* amorphous SiO₂ with 4.1 OH/nm², reaction O-H* + EtI → O-C2H5* + HI (EtI = iodoethane), in-plane cell area 1.45 nm²: r2SCAN+rVV10 (remark: one patch of a glass that a learned potential made; the slab has a lower form) H–I separation at the saddle point for the bond that forms 2.37 angstrom, C–O separation at the saddle point for the bond that forms 2.37 angstrom, dTS(O–H) of the bond cleaved in the reaction 0.99 angstrom, dTS(C–I) of the bond cleaved in the reaction 3.26 angstrom, lower bound on the imaginary frequency of the transition state 308 1/cm, zero-point energy correction to the transition-state energy relative to the separated reactants -0.06 eV
* dimerized Si(100)-(2×1), θ(H) = 1 ML, one H on every dimer atom, reaction Si-H* + HfI4 → Si-HfI3* + HI (ligand exchange on a hydrogen-ended surface), in-plane supercell area 1.18 nm²: r2SCAN+rVV10 R(H-I) in the transition-state geometry, new bond 1.67 angstrom, R(Hf-Si) in the transition-state geometry, new bond 2.72 angstrom, d(Si–H) at the TS (bond cleaved) 2.51 angstrom, d(Hf–I) at the TS (bond cleaved) 3.19 angstrom, lower bound on the imaginary frequency of the transition state 415 1/cm
* a-Si₃N₄ with an areal density of 4.3 per nm² for NH₂ and 4.3 per nm² for NH, reaction N-H* + EtI → N-C2H5* + HI (EtI = iodoethane), in-plane cell area 1.16 nm²: r2SCAN+rVV10 (remark: one patch of a glass that a learned potential made; the slab has a lower form) H–I separation at the saddle point for the bond that forms 2.98 angstrom, C–N separation at the saddle point for the bond that forms 2.20 angstrom, dTS(N–H) of the bond cleaved in the reaction 1.01 angstrom, dTS(C–I) of the bond cleaved in the reaction 2.81 angstrom, lower bound on the imaginary frequency of the transition state 341 1/cm, zero-point energy correction to the transition-state energy relative to the separated reactants 0.01 eV